According to binary-encounter-Bethe (BEB) theory on G0W0 levels//ωB97X-D3(BJ), gaseous WCpH2 (name: (cyclopentadienyl)dihydridotungsten) (remark: not checked against measurements; a ground state's spin is unsure) has a total electron-impact ionization cross section at 8 eV of 0.0843 Å², a total electron-impact ionization cross section at 10 eV of 0.784 Å², a total electron-impact ionization cross section at 12 eV of 2.28 Å², a total electron-impact ionization cross section at 15 eV of 4.74 Å², a total electron-impact ionization cross section at 20 eV of 8.91 Å² and a total electron-impact ionization cross section at 30 eV of 14.4 Å².
At the r2SCAN with HSE06 band edges level, Co_Nb in ferroelectric lithium niobate (each chemical potential set to the energy per atom of the pure element) (remark: not checked against measurements) shows a formation energy with Fermi level in mid gap of 8.15 eV and a most stable charge with Fermi level in mid gap of -2 e.
According to DD-RSH-CAM, Pd_Zn in ordered inverse spinel zinc orthostannate in #91 (Wyckoff 4a site, 6-fold coordinated by O, mean neighbour distance 2.13 Å) has a zero phonon line (hole capture at charge +1) of 2.43 eV, a relaxation energy (hole capture at charge +1) of 1.41 eV, a mean phonon energy (hole capture at charge +1) of 55 meV, a lower bound on the Huang Rhys factor (hole capture at charge +1) of 25.5, a classical barrier to nonradiative capture (hole capture at charge +1) of 0.18 eV and an emission peak if radiative (hole capture at charge +1) of 1.01 eV.
At the harmonic transition-state theory on rev-vdW-DF2 level, the reaction Al(hfac)* → Al* + hfac* on Al-terminated θ-CuAl2(001) precovered with 8.2 F per nm² (1.83 nm² cell, hfac: hexafluoroacetylacetonate) (remark: this method missed its lab check on clean surfaces' barriers; the surface itself rearranges; the layer rearranges into a lower form than its reference; an adsorbed state may be short-lived; the barrier may be too high, as the path starts above the reactants' lowest state; the layer rearranges into a higher form than its reference, and a lower one may exist; may include a further rebuilding of the surface) shows a log10 of the backward rate constant in s⁻¹ (300 °C, per site at unit coverages) of 0.7.
According to optB86b-vdW on r2SCAN geometries, Be_Ti in titanium trialuminide in #139 (chemical potentials bounded by the elemental phases or spontaneous vacancy formation, competing compounds not considered) (remark: not checked against measurements) has a solution energy (Ti-rich, Be from bulk Be) of 2.94 eV and a solution energy (Al-rich, Be from bulk Be) of 1.33 eV.
According to PBEsol on r2SCAN geometries, Rh_i in ditantalum nitride in #162 (remark: not checked against measurements; a lower, disordered structure isn't counted) has a solution energy (against bulk Rh) of 5.67 eV.
According to r2SCAN+rVV10//rev-vdW-DF2, the dissociation step *Zn(C2H5)Cl → *ZnCl + *C2H5 on the (111) facet of Ir (remark: this method puts whole depositions too far uphill; a bond is so stretched that an adsorbate may be little more than its pieces) has a reaction energy (each species adsorbed separately) of -0.72 eV.
At the RPBE level, B at the Mo(110)/β-Si3N4(0001) coincidence interface (areal solute density 1/1.05 nm⁻², commensurate 15:2 surface cells, θ = 19.5°, ε(Si3N4) = 3.6%, 1.5%) (remark: not checked against measurements; an idealized interface, with no sites tried inside the Si3N4) shows a segregation energy from an interstitial site in bulk Mo (negative if bound) (most stable site) of -1.83 eV.
At the RPBE ΔSCF on r2SCAN+rVV10 geometries level, a Zn atom (bonded to Ti of the surface) of the adsorbed product of the step ZnEt* → Zn* + Et* (earlier: ZnEt2 dissociates at its bond to Et) on clean (100) surface of TiN (coverage = 0.86/nm2) (remark: its lab check passed, but had no case like this; its calibration, in a metal, may not carry over; the product may have lower forms) shows a core-level Zn 2p3/2 binding energy (from the Fermi level, calibrated to one measured line) of 1022.37 eV.
At the HSE06 level, Ca_Ga in beta-gallium oxide (charge +1, spin 1, on the Ga site with 6 O at a mean 2.00 Å, about C1 symmetry, nucleus: Ga with 4 O at 1.81 to 1.88 Å, 3.59 Å from the atom with the most spin) (remark: the isotropic part lacks core polarization) shows an isotropic ⁶⁹Ga hyperfine coupling a of -30.4 MHz and an axial ⁶⁹Ga hyperfine coupling b (A∥ = a + 2b) of -0.42 MHz.
According to r2SCAN molecular dynamics, the recoil ejection of Hf from the surface of bare a-HfO2 surface (kick along the outward normal to the Hf atom, which has 5 Hf-O bonds to the surface and lies 1.85 Å below the highest atom, 1.19 nm² cell at 0 K, one trajectory after a recoil of 19.41 eV, the departing fragment being the kicked atoms with any ligands that hung on them, less any that have broken away) (remark: may be off, as the trajectory didn't conserve energy well; a learned potential made the glass) has a magnetic moment within the departing fragment's atomic spheres (at 136.15 fs) of 0.00 μB, a magnetic moment within the departing fragment's atomic spheres (at 196.42 fs) of 0.00 μB and a magnetic moment within the departing fragment's atomic spheres (at 253.88 fs) of 0.00 μB.
According to PW6B95-D3(BJ)//ωB97X-D3(BJ), the ligand-exchange pathway from Ni(CH3)Cl + Al(CH3)3 to Ni(CH3)2 + Al(CH3)2Cl in the gas phase (remark: not checked against measurements; a ground state's spin is unsure) has a reaction enthalpy at 298 K of -2.7 kJ/mol.
According to rev-vdW-DF2, Ru(PF3)* → Ru* + PF3* on the Al/Ru-terminated (110) surface of RuAl (remark: this method missed its lab check) has an activation barrier from the adsorbed reactant of 0.29 eV.
At the PBEsol on HSE06 geometries level, Li_Ga–Fe_Ga in gallium nitride (+1 charge state, spin-3, near-Cs symmetry) (remark: may be spin-contaminated; not a gapped ground state in this method) shows a net spin on all the Fe atoms of 3.20 electrons, a net spin on all the Ga atoms of 0.18 electrons, a net spin on all the Li atoms of 0.05 electrons and a net spin on all the N atoms of 2.58 electrons.
At the RPBE//r2SCAN+rVV10 level, the reaction H2O(g) + H* → OH* + H2(g) (exchange with a surface group; the molecule's H atom bonds to the surface group's H atom, and the rest of the molecule stays on the surface) at a surface In atom on H/InN(0001) (0.75 ML H coverage, 1.30 nm² surface cell) (remark: not checked against measurements) shows an adsorption energy before reaction (negative if bound) of -0.56 eV, a reaction energy (from the separated reactants to the separated products) of -0.28 eV, a reaction energy (from the separated reactants to the adsorbed products, before desorption) of -0.20 eV and a desorption energy of the gaseous product of -0.08 eV.
According to rev-vdW-DF2, CH3OH on CO-precovered Rh(211) (9.4 CO/nm²) (supercell area of 1.07 nm²) has a shortest bond from adsorbate O to surface Rh of 2.21 Å, a longest C-H bond length within the adsorbate of 1.10 Å, a C-O bond length within the adsorbate of 1.46 Å and a O-H bond length within the adsorbate of 0.98 Å.
According to LDA, the perovskite phase of LaLuO3 ((111)-oriented film under +2% biaxial strain, space group P21/c) (remark: not checked against measurements) has a strain energy relative to the stress-free cell of 32.7 meV per formula unit and a mean in-plane stress (positive if tensile) of 4.0 GPa.
According to HSE06 on r2SCAN geometries, an O atom (bonded to 2 In and 2 Zn; to 1 In and 2 Zn without the defect; 3.35 Å from the defect) at interstitial H (charge +1; as a hydroxyl; nearest metals Zn at 2.4 Å, Zn at 2.5 Å, In at 2.6 Å, In at 2.9 Å and Zn at 2.9 Å) in amorphous ternary oxide containing indium and zinc in a mole ratio of 1 to 3 (remark: such values missed their lab check; a learned potential made the glass; includes a lasting rearrangement of the glass) has a quadrupole coupling C_Q of ¹⁷O of 3.11 MHz.
At the B2GP-PLYP-D3(BJ)//ωB97X-D3(BJ) level, e + NbCl5(C2H4) → C2H4 + NbCl5+ + 2e (dissociative ionization, gas phase) (remark: not checked against measurements) shows a thermochemical threshold energy at 0 K of 10.45 eV.
At the HSE06 on r2SCAN geometries level, an O atom (bonded to 2 In and 1 Ga; 3.81 Å from the defect) at an O vacancy holding one H (charge +1; as H on metal; the missing O was bonded to 2 In and 1 Ga; nearest metals In at 1.9 Å, Ga at 2.0 Å, In at 2.5 Å, In at 3.4 Å and In at 3.4 Å) in amorphous ternary oxide containing indium and gallium in a mole ratio of 2 to 1 (remark: such values missed their lab check; a learned potential made the glass) shows a quadrupole coupling C_Q of ¹⁷O of 3.23 MHz.
At the rev-vdW-DF2 level, a single Sb adatom on bare TiC(100) (remark: not checked against measurements) shows an adsorption energy from the free atom (negative if bound) of -2.876 eV.
According to HSE06 on r2SCAN geometries, an O atom (bonded to 2 Ga and 1 Zn at 1.82 to 1.98 Å) in amorphous ternary oxide containing gallium and zinc in a mole ratio of 2 to 1 (quenched sample no. 6, free of defects) (remark: such values missed their lab check; a learned potential made the glass) has a quadrupole coupling C_Q of ¹⁷O of 5.89 MHz.
According to HSE06 on r2SCAN geometries, an O atom (bonded to 2 Ga and 1 Zn at 1.87 to 1.99 Å) (the lower in coupling of 2 such) in amorphous ternary oxide containing gallium and zinc in a mole ratio of 5 to 1 (quenched sample no. 7, free of defects) (remark: such values missed their lab check; a learned potential made the glass) has a quadrupole coupling C_Q of ¹⁷O of -4.17 MHz.
According to r2SCAN+rVV10, a bilayer of GaSe-type GaInS2 (S-In-Ga-S from the bottom) on HfSe2 sliding from AbC AbbA to AbC BccB stacking (stacking sequence read from the bottom up, capital letters denote anions, lattice-matched by strain) (remark: not checked against measurements; the shear stress is rough) has a peak interlayer shear stress (out of AbC AbbA stacking) of 340 MPa.
According to PBE0-D3(BJ)//ωB97X-D3(BJ), the gas-phase reaction Ru(cod)(CO)2 + CH3OH → RuH(CH3O)(cod)(CO)2 (cod: 1,5-cyclooctadiene) (remark: the same calculation in ωB97M-V missed its lab check on transition metals' reaction enthalpies) has a reaction enthalpy at 298 K of -19.5 kJ/mol.
At the B3LYP-D4/C-PCM level, the first intermediate in the aqueous cleavage of the Si-O bond of SiF3-OSi(OH)3 (a cluster model of SiO2) by H2O2 (keeping its O-O bond) (3 further explicit waters, etchant at 1 mol/L, associative path; at this point: adduct) shows a Si-O distance (bond to the leaving group) of 1.644 Å.
According to r2SCAN, Ca-doped wurtzite ZnO with Ca on 8.33% of cation sites ((0001) thin film, +3% epitaxial strain, one Zn44Ca4O48 SQS supercell, lowest unconstrained path found for ferroelectric switching of 48 f.u.) (remark: not checked against measurements) has a switching barrier of 38.6 meV per formula unit.
According to harmonic transition-state theory on RPBE//rev-vdW-DF2, surface decomposition of Ru(C6H6)(1,3-cyclohexadiene)* to Ru(cyclo[CCHCHCHCHCH])(1,3-cyclohexadiene)* + H* on Ru(10-15) bearing 5.9 NH per nm² (1.69 nm² cell, chd: 1,3-cyclohexadiene) (remark: the layer rearranges into a higher form than its reference, and a lower one may exist; the search may have missed a lower arrangement of the layer; may be too fast, as any rise to the separated fragments isn't counted; the reactant is unbound in this method, so this means little) has a log10 of the forward rate constant in s⁻¹ (200 °C) of 5.7, a log10 of the forward rate constant in s⁻¹ (300 °C) of 6.9 and a log10 of the forward rate constant in s⁻¹ (400 °C) of 7.8.
At the r2SCAN ΔSCF on r2SCAN+rVV10 geometries level, a surface O atom (bonded to H and Ga, and to W of the adsorbate; donating an H bond to O; 1.4 Å below the adsorbate-free surface's top heavy atom) beside the adsorbed product of the step O-W(NtBu)2(NMe2)* + H2O → O-W(NtBu)2(OH)* + HNMe2 (earlier: W(NtBu)2(NMe2)2 binds at O-H and loses NMe2 as HNMe2) on am-InGaZnO4 with a surface OH concentration of 6.9 per nm² (coverage = 0.86/nm2) (remark: its lab check passed, but had no case like this; one small patch, and a learned potential made the glass; the surface is metastable, as it has a lower form; the product may have lower forms) shows a core-level O 1s binding energy (from the vacuum level of the adsorbate-free surface, calibrated to one measured line) of 535.85 eV, a core-level O 1s binding-energy shift (relative to the substrate's own line) of 1.30 eV, an initial-state part of the O 1s shift (relative to the substrate's own line) of 0.33 eV and a final-state (screening) part of the O 1s shift (relative to the substrate's own line) of 0.97 eV.
At the PBEsol ΔSCF on r2SCAN+rVV10 geometries level, a surface N atom (bonded to 2 H and Si, and to Zr of the adsorbate; level with the adsorbate-free surface's top heavy atom; one of 2 alike) beside intact adsorbed ZrCl4 on amorphous Si2N2O terminated with 1.7 NH2, 3.4 OH and 3.4 NH per nm² (coverage = 0.85/nm2) (remark: its lab check passed, but had no case like this; one small patch, and a learned potential made the glass; the surface is metastable, as it has a lower form) shows a core-level N 1s binding energy (from the vacuum level of the adsorbate-free surface, calibrated to one measured line) of 404.28 eV and a core-level N 1s binding-energy shift (relative to the substrate's own line) of 1.99 eV.
According to PBEsol, beryllium telluride in #216 ((111)[11-2] shear loading, all other σij = 0) has a true shear stress (at 42% shear strain) of 6.18 GPa, a true shear stress (at 45.5% shear strain) of 6.24 GPa, a true shear stress (at 49% shear strain) of 6.26 GPa, a true shear stress (at 52.5% shear strain) of 6.27 GPa and a true shear stress (at 56% shear strain) of 6.21 GPa.
At the ωB97X-D3(BJ) level, the gas-phase silylation MoO2(acac)2 + SiH2Cl2 → MoO2(SiHCl2)(acac) + Hacac (Hacac: acetylacetone (enol), acac: acetylacetonate) shows a Mo-O distance (reacting bond in the first reactant) of 2.00 Å, a Mo-O Mayer bond order (reacting bond in the first reactant) of 0.95, a Hirshfeld charge on the Mo in the first reactant of 0.93 e, a H-Si distance (reacting bond in the second reactant) of 1.47 Å and a H-Si Mayer bond order (reacting bond in the second reactant) of 0.94.